Computed values

When the reaction Mo((CH3)3CN)2(N(CH3)2)2* → Mo((CH3)3CN)2(N(CH3)2)* + N(CH3)2* on Si-terminated Mo3Si(110) is calculated with r²SCAN+rVV10//rev-vdW-DF2 (remark: this method puts whole depositions too far uphill), the reaction energy (each species adsorbed separately) is -0.68 eV.
When the reaction Hf(NH3)(Cp)* → Hf(Cp)* + NH3* on Hf/N-terminated HfN(100) is calculated with rev-vdW-DF2 (remark: this method puts whole depositions too far uphill), the reaction energy (each species adsorbed separately) is -0.23 eV.
When the reaction ZrBr* + H* → Zr* + HBr* on Al-terminated D023-ZrAl3(110) is calculated with optB88-vdW//rev-vdW-DF2 (remark: this method puts whole depositions too far uphill), the reaction energy (each species adsorbed separately) is 2.69 eV.
When the elementary step HCHO* → HCO* + H* on F-covered Ru(0001) with 11.8 preadsorbed F atoms per nm² (lateral cell area: 1.02 nm²) is calculated with r²SCAN+rVV10//rev-vdW-DF2 (remark: not checked against measurements), the reaction energy (each species adsorbed separately) is 0.83 eV.
We ran RPBE//r²SCAN+rVV10 on the reaction Mg(C5H5)2(g) + H* → MgC5H5* + C5H6(g) (exchange with a surface group; the molecule's C atom bonds to the surface group's H atom, and the rest of the molecule stays on the surface) at a surface P atom on H-terminated GaP(001)-(2×2) (a single H on every dimer, surface cell of 1.18 nm²) (remark: not checked against measurements) and found that its reaction energy (from the separated reactants to the separated products) is 0.16 eV, its reaction energy (from the separated reactants to the adsorbed products, before desorption) is 1.18 eV and its desorption energy of the gaseous product is -1.02 eV.
When the reaction IrCp(CO)2* + O* → Ir(cyclo[CCHCHCHCH])(CO)2* + OH* on Ir(100) is calculated with r²SCAN+rVV10//rev-vdW-DF2 (remark: this method puts whole depositions too far uphill; an adsorbate's ring lies on the surface, and has nearly left its metal), the reaction energy (each species adsorbed separately) is -0.73 eV.
We ran RPBE//rev-vdW-DF2 on the dissociation of adsorbed SiF3I into adsorbed SiF2I and F on Mo/Si-terminated tetragonal MoSi2(110) (remark: not checked against measurements) and found that its reaction energy (each species adsorbed separately) is -0.74 eV.
When the reaction Al(CH3)2(Cp)* → Al(CH3)2* + (Cp)* on Al-terminated Ni2Al3(10-11) is calculated with rev-vdW-DF2 (remark: this method puts whole depositions too far uphill; an adsorbate's ring lies on the surface, and has nearly left its metal), the reaction energy (each species adsorbed separately) is -0.43 eV.
When the reaction Si-O + NH3 → Si-NH2 + H-O of one molecule with one Si-O bond in amorphous CaMgSi2O6 (at one 1.68 Å bond picked as typical, with the attacked Si bonded to 4 O, and the leaving O to 2 Si and 1 Ca at angles of 89° and 124° to the bond) is calculated with r²SCAN+rVV10 (remark: this method missed its lab check on reaction energies; a learned potential made the glass; other bonds change too; the search is unsure in glasses with a metal; includes a lasting rearrangement of the glass), the reaction energy (from the free gas and the empty glass, negative if favourable) is 1.08 eV.
We ran optB88-vdW//rev-vdW-DF2 on the reaction Al(N(CH3)2)* + H* → Al* + HN(CH3)2* on Al/Cu-terminated θ-CuAl2(101) (remark: this method puts whole depositions too far uphill) and found that its reaction energy (each species adsorbed separately) is 0.23 eV.
We ran ωB97M-V//r²SCAN+rVV10 on the reaction O-V(NMe2)3* → O-V(NMe2)(NMeCH2)* + HNMe2 (hydrogen transfer between ligands; following O-H* + V(NMe2)4 → O-V(NMe2)3* + HNMe2; the grafted V is bonded to one O of the surface) on α-cristobalite SiO2(101) with 4.9 single silanols per nm² (1.63 nm² cell) (remark: not checked against measurements; the initial surface has a lower form; the reference surface isn't in its lowest form) and found that its reaction energy (to the separated products) is 1.24 eV and its reaction energy (to the adsorbed products, before desorption) is 0.31 eV.
When the reaction O-AlH2(NEtMe2)* + H2O → O-AlH(OH)(NEtMe2)* + H2 (co-reactant's ligand exchange; following O-H* + AlH3(NEtMe2) → O-AlH2(NEtMe2)* + H2; the grafted Al is bonded to one O and one OH of the surface) on hydroxylated α-Al2O3(0001), with 15.3 bridging OH per nm² (1.37 nm² cell) is calculated with r²SCAN+rVV10 (remark: not checked against measurements; other bonds change too), the reaction energy (from the separated reactants to the separated products) is -1.35 eV, the reaction energy (from the separated reactants to the adsorbed products, before desorption) is -1.43 eV and the desorption energy of the gaseous product is 0.09 eV.
When the etch step (*Sb)2GaF → the surface without it + GaF(g) (GaF leaving; once the site has reacted with 1 HF) on GaSb (110) surface, no adsorbates (A = 1.58 nm² per surface cell) is calculated with rev-vdW-DF2//r²SCAN+rVV10 (remark: not checked against measurements; it's only for a move to another site), the reaction energy (to the adsorbed products, before desorption) is 0.21 eV.
When the elementary step CH3CH2I* → CH2CH2I* + H* on PF3-covered Rh(111) with 3.0 preadsorbed PF3 per nm² (lateral cell area: 1.01 nm²) is calculated with RPBE//rev-vdW-DF2 (remark: not checked against measurements; an adsorbed state may be short-lived), the reaction energy (each species adsorbed separately) is 0.96 eV.
We ran rev-vdW-DF2 on breakdown of CH3C(C)(CH2)NH2 already adsorbed on platinum (111) into CH3C(CH2)NH2* and adsorbed C (remark: not checked against measurements) and found that its reaction energy (each species adsorbed separately) is -0.49 eV.
When the reaction CH3CH2I* → CH2CH2I* + H* on Mo(110) precovered with 2.3 (Cp) per nm² (1.75 nm² cell) is calculated with optB88-vdW//rev-vdW-DF2 (remark: not checked against measurements; an adsorbed state may be short-lived), the reaction energy (each species adsorbed separately) is 0.13 eV.
When the elementary step SiIN(C(CH3)(NCH3))(CH3)* → SiI* + Me-amd* on CoSi2(110) with mixed Co/Si termination (Me-amd: N,N'-dimethylacetamidinate) is calculated with rev-vdW-DF2 (remark: not checked against measurements), the reaction energy (each species adsorbed separately) is -0.59 eV.
We ran rev-vdW-DF2//r²SCAN+rVV10 on the etch step *TaOCl + *Cl → TaOCl2(g) (the Ta is an adatom, and takes Cl from the terrace) on Ta(110) with its terrace covered by 4.9 Cl per nm² (A = 1.23 nm² per surface cell) (remark: not checked against measurements) and found that its reaction energy (to the adsorbed products, before desorption) is 0.43 eV.
When the reaction NiCp2* + H* → Ni(Cp)* + CpH* on Ni(111) is calculated with rev-vdW-DF2 (remark: this method puts whole depositions too far uphill), the reaction energy (each species adsorbed separately) is -1.16 eV.
We ran ωB97M-V//r²SCAN+rVV10 on the reaction CH3* + H* → CH4(g) (recombinative desorption) at two top atoms that face each other across a trough (Al-CH3 and Sb-H) on otherwise clean AlSb(110) surface (lateral cell area of 1.61 nm²) (remark: not checked against measurements) and found that its reaction energy (to the separated products) is -0.44 eV, its reaction energy (to the adsorbed products, before desorption) is -0.68 eV and its desorption energy of the gaseous product is 0.24 eV.
We ran r²SCAN+rVV10//rev-vdW-DF2 on the reaction iPr-amd* → CH3CH(CH3)NCCH3* + CH3CH(CH3)N* on Ni/Si-terminated NiSi(010) (axes b < a < c) (iPr-amd: N,N'-diisopropylacetamidinate) (remark: not checked against measurements) and found that its reaction energy (each species adsorbed separately) is -0.92 eV.
We ran HSE06-D3(BJ)//r²SCAN+rVV10 with a CCSD(T) cluster correction on the etch step (*Ge)(*Si)(*SiF)SiF + F(g) → (*Si)(*SiF)SiF2 + *Ge• (F• breaking the Si-Ge back bond, from the Si side; Ge in place of one of the site's Si neighbours) on Si(100)(2×1)-F, one F atop each dimer atom (A = 1.18 nm² per surface cell) (remark: not checked against measurements; its electronic state is in doubt) and found that its reaction energy (from the separated reactants to the product) is -3.64 eV.
We ran HSE06-D3(BJ)//r²SCAN+rVV10 on the etch step (*NH)(*O)Si(OH)2 + H2O(g) → (*O)Si(OH)3 + *NH2 (H2O breaking the Si-N back bond; once the site has reacted with 1 H2O) on amorphous Si2N2O with 1.7 NH2, 3.4 OH and 3.4 NH per nm² (at the Si that starts bonded to O at 1.62, O at 1.63, O at 1.66 and N at 1.71 Å, whose 1.71 Å bond breaks, 1.18 nm² cell) (remark: not checked against measurements; its edge-sharing tetrahedra may be unusually reactive; one patch of a glass that a learned potential made; one site of one small amorphous model; the surface is metastable, as it has a lower form) and found that its reaction energy (from the separated reactants to the product) is 0.98 eV.
We ran HSE06-D3(BJ)//r²SCAN+rVV10 on the etch step COF2(g) → COF (on 1 O) + F (on 1 W) (COF2 breaking its C-F bond) on adsorbate-free m-WO3(001) (A = 1.08 nm² per surface cell) (remark: not checked against measurements) and found that its reaction energy (from the separated reactants to the product) is -0.21 eV.
When the reaction Al(N(CH3)2)F2* → Al(N(CH3)2)F* + F* on Al/Ru-terminated RuAl(110) is calculated with optB88-vdW//rev-vdW-DF2 (remark: this method puts whole depositions too far uphill), the reaction energy (each species adsorbed separately) is 0.66 eV.
When the reaction TiCl3* → TiCl2* + Cl* (further dissociation; following TiCl4 → TiCl3* + Cl*; the grafted Ti is bonded to two Ge of the surface) on Ge(100)-p(2×2) with tilted dimers and no adsorbates (lateral cell area of 1.28 nm²) is calculated with HSE06-D3(BJ)//r²SCAN+rVV10 (remark: not checked against measurements; a state may be no true minimum), the reaction energy is 0.44 eV.
We ran rev-vdW-DF2//r²SCAN+rVV10 on the etch step CCl4(g) → CCl3 (on 2 Mg) + Cl (on 2 Mg), where the CCl3 is held only through its Cl, with no bond from its C to the surface (CCl4 breaking its C-Cl bond) on bare (100)-oriented MgO substrate (1.41 nm² slab model) (remark: not checked against measurements; a far lower form of the product probably exists) and found that its reaction energy (from the separated reactants to the product) is 1.09 eV.
When the reaction Si-O + HBr → Si-Br + H-O of one molecule with one Si-O bond in fluorosilicate glass (SiOF) with 7 atomic percent fluorine (model composition Si36F8O68) (a single typical 1.62 Å bond between the attacked Si (bound to 4 O) and the leaving O (bound to 2 Si, bond angle 142°)) is calculated with PBE0-D3(BJ) on r²SCAN+rVV10 geometries (remark: the same calculation in r2SCAN+rVV10 missed its lab check on reaction energies; the glass is a bond-switching model), the reaction energy (from the free gas and the empty glass, negative if favourable) is 1.21 eV.
When SiH2Cl2(ad) → SiH2Cl(ad) + Cl(ad) on Co/Si-terminated CoSi(100) precovered with PF3 at 4.3 × 10¹⁴ cm⁻² (lateral cell area: 1.17 nm²) is calculated with r²SCAN+rVV10//rev-vdW-DF2 (remark: not checked against measurements; the slab's lower magnetic state isn't used), the reaction energy (each species adsorbed separately) is -0.30 eV.
When the SiCl2F2* → SiClF2* + Cl* step on ZrSi2(021) with Si termination and axes c < a < b is calculated with RPBE//rev-vdW-DF2 (remark: not checked against measurements), the reaction energy (each species adsorbed separately) is -1.02 eV.
We ran r²SCAN+rVV10//rev-vdW-DF2 on *Mo(NH3)(CO)4 → *Mo(CO)4 + *NH3 on β-Mo2N(001) (Mo/N-terminated) (remark: this method puts whole depositions too far uphill; a bond is so stretched that an adsorbate may be little more than its pieces; a ligand is bound by another atom than usual; the program warned about an electronic state) and found that its reaction energy (each species adsorbed separately) is 0.11 eV.
We ran r²SCAN on r²SCAN+rVV10 geometries on the reaction Si-C + HBr → Si-Br + H-C of one molecule with one Si-C bond in H-free amorphous silicon oxycarbide with 9 at.% C (Si42C10O64 model) (lowest of all such bonds tested) (remark: the same calculation in r2SCAN+rVV10 missed its lab check on reaction energies; the glass is a bond-switching model) and found that its reaction energy (from the free gas and the empty glass, negative if favourable) is -2.11 eV.